First-principles data

Formula & Symmetry & System & Theory & Remark & Result & experiment \\
\hline
Y2PdGe & Amm2 & - & HSE06 & - & electronic DOS in a window of about ±0.2 eV centered on the Fermi energy 0.355 states/eV per atom; average Fermi velocity 4.298 10⁵ m/s & - \\
LaTi$_2$Si$_2$N & #139 & - & LDA & - & electronic DOS in a window of about ±0.2 eV centered on the Fermi energy 0.933 states/eV per atom & - \\
TaVSn$_2$ & #107 & P = 3 GPa & PBEsol & - & electronic DOS in a window of about ±0.2 eV centered on the Fermi energy 0.826 states/eV per atom; average Fermi velocity 3.218 10⁵ m/s & - \\
Mg$_2$SnGeSe$_6$ & #146 & - & LDA & - & electronic DOS in a window of about ±0.2 eV centered on the Fermi energy 0.129 states/eV per atom & - \\
RhPd$_2$Sn & #123 & at the lattice parameters of RhNi$_2$Sn & r2SCAN+rVV10 & - & electronic DOS in a window of about ±0.2 eV centered on the Fermi energy 0.758 states/eV per atom; average Fermi velocity 3.567 10⁵ m/s & - \\
Ir$_4$In$_4$AlB & #12 & - & r2SCAN+D3(BJ) & - & electronic DOS in a window of about ±0.2 eV centered on the Fermi energy 0.307 states/eV per atom & - \\
MgRh$_2$NiC & #123 & -2.4% biaxial strain parallel to (110) & HISS & - & electronic DOS in a window of about ±0.2 eV centered on the Fermi energy 0.072 states/eV per atom; ΔE vs. the undeformed cell 18.20 meV atom⁻¹; half-trace of the in-plane stress tensor (compression negative) -10.40 GPa & - \\
ScAgGa & P-6m2 & +1.5% uniaxial strain along [1-100], other dimensions held & mBEEF & - & electronic DOS in a window of about ±0.2 eV centered on the Fermi energy 0.673 states/eV per atom; average Fermi velocity 4.525 10⁵ m/s; ΔE vs. the undeformed cell 2.873 meV atom⁻¹; tension-positive uniaxial stress 3.074 GPa & - \\
Au$_5$SiP & #123 & - & rMS-RPBEl & - & electronic DOS in a window of about ±0.2 eV centered on the Fermi energy 0.287 states/eV per atom & - \\
Sn$_4$SiGe$_3$ & #156 & - & MS-B86bl & - & electronic DOS in a window of about ±0.2 eV centered on the Fermi energy 0.020 states/eV per atom & - \\
Ta$_2$Pd & #129 & strained +1.5% in shear between [001] and [100] & rMS-RPBEl & - & electronic DOS in a window of about ±0.2 eV centered on the Fermi energy 0.809 states/eV per atom & - \\
τ-MnAl & P4/mmm & - & HISS & - & electronic DOS in a window of about ±0.2 eV centered on the Fermi energy 0.313 states/eV per atom; spin polarization near E$_F$ -8.03 %; highest spin moment of any atom 4.342 μB & MnAl (τ, P4/mmm): ordered moment = 1.94 μB (for Mn) \\
Ba$_2$MgIn$_3$ & #8 & - & r2SCAN & - & electronic DOS in a window of about ±0.2 eV centered on the Fermi energy 0.484 states/eV per atom; Drude ħω_p (rms average over x, y and z) 2.612 eV; ρ$_{0λ}$ averaged over transport directions 32.71 10⁻¹⁶ Ω m² & - \\
PdNiIn$_2$ & #225 & - & r2SCAN & - & electronic DOS in a window of about ±0.2 eV centered on the Fermi energy 0.377 states/eV per atom; average Fermi velocity 9.269 10⁵ m/s & - \\
HfTiC2 & P4/mmm & - & PBEsol & - & electronic DOS in a window of about ±0.2 eV centered on the Fermi energy 0.150 states/eV per atom; VRH shear modulus G 186.5 GPa; aggregate Young's modulus Y (VRH) 449.7 GPa; elastic stiffness constant C$_{11}$ 497.9 GPa; elastic stiffness constant C$_{12}$ 156.9 GPa; elastic stiffness constant C$_{13}$ 107.6 GPa & - \\
CuAg & #227 & - & PBEsol+SOC & doubtful & electronic DOS in a window of about ±0.2 eV centered on the Fermi energy 0.317 states/eV per atom & - \\
TiCu3Al2 & P4/mmm & - & MS1 & - & electronic DOS in a window of about ±0.2 eV centered on the Fermi energy 0.316 states/eV per atom; spin polarization near E$_F$ 5.05 %; highest spin moment of any atom 0.654 μB & - \\
GaAl$_2$P$_3$ & #71 & - & M11-L & - & electronic DOS in a window of about ±0.2 eV centered on the Fermi energy 0.465 states/eV per atom & - \\
Hf$_4$Zr & #87 & - & rev-vdW-DF2 & - & electronic DOS in a window of about ±0.2 eV centered on the Fermi energy 1.457 states/eV per atom & - \\
Cu2PdZn3 & P4/mmm & - & HSE06 & - & electronic DOS in a window of about ±0.2 eV centered on the Fermi energy 0.246 states/eV per atom & - \\
TiN & P63/mmc & started as NiAs type & r2SCAN & - & electronic DOS in a window of about ±0.2 eV centered on the Fermi energy 0.380 states/eV per atom; average Fermi velocity 4.528 10⁵ m/s; Drude ħω_p (rms average over x, y and z) 4.628 eV; bare in-plane plasma frequency ω$_p$,ab 3.610 eV; bare c-axis plasma frequency ω$_p$,c 6.180 eV; ρ$_{0λ}$ averaged over transport directions 11.15 10⁻¹⁶ Ω m² & TiN (Fm-3m): plasma energy = 7 eV \\
TiVMoCo & #216 & - & r2SCAN & - & electronic DOS in a window of about ±0.2 eV centered on the Fermi energy 0.598 states/eV per atom; average Fermi velocity 2.435 10⁵ m/s; Drude ħω_p (rms average over x, y and z) 2.975 eV; ρ$_{0λ}$ averaged over transport directions 20.90 10⁻¹⁶ Ω m² & - \\
Sc$_2$AuCuGe$_2$ & #156 & - & r2SCAN & - & electronic DOS in a window of about ±0.2 eV centered on the Fermi energy 0.219 states/eV per atom & - \\
3R-TaSe$_2$ & - & - & rev-vdW-DF2 & - & electronic DOS in a window of about ±0.2 eV centered on the Fermi energy 0.817 states/eV per atom; average Fermi velocity 2.585 10⁵ m/s & - \\
TiNb$_2$Mn$_3$ & #123 & uniaxial strain ∥ [100]: -0.5% & r2SCAN & - & electronic DOS in a window of about ±0.2 eV centered on the Fermi energy 0.528 states/eV per atom; spin polarization near E$_F$ -47.06 %; highest spin moment of any atom 0.496 μB; ΔE vs. the undeformed cell 0.408 meV atom⁻¹; tension-positive uniaxial stress -1.787 GPa & - \\
Ti2Ta2Ru & I4/mmm & - & LDA & - & electronic DOS in a window of about ±0.2 eV centered on the Fermi energy 1.201 states/eV per atom & - \\
NiCu$_2$Sn & #38 & at the lattice parameters of AgCu$_2$Sn & r2SCAN & - & electronic DOS in a window of about ±0.2 eV centered on the Fermi energy 0.532 states/eV per atom & - \\
SnGe$_4$ & #160 & P = 6 GPa & HSE06 & - & electronic DOS in a window of about ±0.2 eV centered on the Fermi energy 0.017 states/eV per atom & - \\
Hf2Zr3N4 & P-3m1 & - & r2SCAN+SOC & - & electronic DOS in a window of about ±0.2 eV centered on the Fermi energy 0.426 states/eV per atom & - \\
Sr4ZnIn & P4/mmm & +2.4% uniaxial strain along [001], other dimensions held & r2SCAN & - & electronic DOS in a window of about ±0.2 eV centered on the Fermi energy 0.796 states/eV per atom; ΔE vs. the undeformed cell 2.431 meV atom⁻¹; tension-positive uniaxial stress 0.713 GPa & - \\
ZrSi$_2$ & #139 & - & mBEEF & - & electronic DOS in a window of about ±0.2 eV centered on the Fermi energy 0.680 states/eV per atom; average Fermi velocity 5.226 10⁵ m/s; relative energy vs. the Cmcm polymorph 304.7 meV atom⁻¹ & - \\
Pt$_2$S$_3$Te & #156 & +3% biaxial strain parallel to (0001) & LDA & - & electronic DOS in a window of about ±0.2 eV centered on the Fermi energy 0.296 states/eV per atom & - \\